Simulation summary

C7H5N5 [P21/m] by r²SCAN+rVV10 → calculated band-gap energy 3.56 eV
tetragonal Na$_{2}$LiTaS$_{4}$ [P-42m] by r²SCAN+rVV10 → in-plane (ab) electron effective mass 2.8 m0, electron m* (∥ c) 1.4 m0
Ag5Zn4Ga2 [C2/m] by r2SCAN → small-sphere absorption in water over the 400–700 nm range 11 μm²/μm³, small-sphere absorption in water over the 700–1350 nm range 2.1 μm²/μm³
tetragonal RhPdAl$_{2}$ [P4/mmm] by r2SCAN → Bader partial charge averaged over Rh sites -2.16 e, Bader partial charge averaged over Pd sites -1.76 e, Bader partial charge averaged over Al sites 1.96 e